{"compound": "AgHg2AlTe4", "space_group": "I-42m", "system": "(0 0 1)-oriented surface", "method": "HSE06, as a correction to r2SCAN+rVV10", "HSE06 depth of the valence band maximum below the vacuum level [eV]": 5.28, "HSE06 electron affinity [eV]": 4.31}
{"compound": "Cd4TeSe3", "space_group": "P-43m", "method": "r2SCAN+rVV10", "elastic shear modulus [GPa]": 14, "Young's modulus E [GPa]": 39}
{"compound": "In2Ga3As3S3", "space_group": "Pmm2", "system": "(0 0 1)-oriented surface", "method": "r2SCAN+rVV10", "surface energy [J/m²]": 0.82}
{"compound": "SrZr2Rh3", "space_group": "P4/mmm", "method": "r2SCAN", "ρ [g/cm3]": 8.14, "cohesive energy per atom [eV per atom]": 5.61, "DOS at EF [per eV per atom]": 0.489}